DFT results

Sr$_{4}$CaCdN$_{2}$Bi$_{2}$ (space group P4/mmm, No. 123) was studied in BEEF-vdW, where its B$_{0}$ equals 44 GPa. HfTi3C2 (space group P-3m1) was studied in PET-OMat-S (machine-learned potential), where its B$_{0}$ equals 130 GPa. Within rigid-ion Morse (force field), the strontium iron zirconium oxide SrFe$_{2}$ZrO$_{6}$ (space group Pmn2$_{1}$, No. 31) (remark: not the ground state) is found to have a B$_{0}$ of 177 GPa. the Nb-V-Au compound NbV$_{3}$Au$_{2}$ (space group Amm2, No. 38) was studied in PET-OMat-S (machine-learned potential), where its B$_{0}$ equals 170 GPa.